First-principles data

SrLuSb (space group I4/mmm) by r2SCAN => lowest optical phonon at the zone centre (negative if imaginary) 72.09 cm⁻¹
Ga4AlAs2Sb3 (space group Imm2) by PBEsol => lowest optical phonon at the zone centre (negative if imaginary) 48.58 cm⁻¹, mean lattice thermal conductivity at 300 K 17.16 W/(m K), mean lattice thermal conductivity at 300 K with a single isotope of each element 17.38 W/(m K)
Cu3AgCl4 (space group I-42m), biaxially strained by -1.6% in the (001) plane by PBEsol => lowest optical phonon at the zone centre (negative if imaginary) 13.51 cm⁻¹
V2TaSn (space group Cmcm), biaxially strained by -1.5% in the (001) plane by PBEsol => lowest optical phonon at the zone centre (negative if imaginary) 86.95 cm⁻¹
YGa2AlN4 (space group Pmm2), on the lattice of ScGa2AlN4 by r2SCAN => lowest optical phonon at the zone centre (negative if imaginary) 106.3 cm⁻¹, mean electronic relative permittivity 5.659, long-wavelength refractive index (mean over directions) 2.379
KAgPbF6 (space group P312) by HSE06 => lowest optical phonon at the zone centre (negative if imaginary) 30.07 cm⁻¹
ordered FeAl0.75Ga0.25Ge (space group I4mm) by r2SCAN => lowest optical phonon at the zone centre (negative if imaginary) 124.8 cm⁻¹
NiAs-type SnCu (space group P63/mmc), biaxially strained by -2.4% in the (10-10) plane by HSE06 => lowest optical phonon at the zone centre (negative if imaginary) 110.5 cm⁻¹
full-Heusler TiCo2Ga, +4.5% biaxial strain parallel to (001), zero out-of-plane strain by r2SCAN (remark: doubtful) => lowest optical phonon at the zone centre (negative if imaginary) 180.9 cm⁻¹
SrCaSb (space group I4/mmm), external pressure of 2 GPa by PBEsol => lowest optical phonon at the zone centre (negative if imaginary) 65.21 cm⁻¹
Ti2Se (space group P63/mmc), using the Ti2S cell parameters by HSE06 => lowest optical phonon at the zone centre (negative if imaginary) 116.1 cm⁻¹
Nb3Ni (space group Pm-3n) by PBEsol => lowest optical phonon at the zone centre (negative if imaginary) 118.2 cm⁻¹